First-principles data

| compound | symmetry | theory | remark | energy of mixing from Y2FeGa6 and Y2FeAl6 in the Fm-3m structure [meV/atom] | Poisson's ratio (Hill average) |
|---|---|---|---|---|---|
| tetragonal Y₂FeAl₅Ga | I4mm | r2SCAN meta-GGA | doubtful | -0.484 | 0.322 |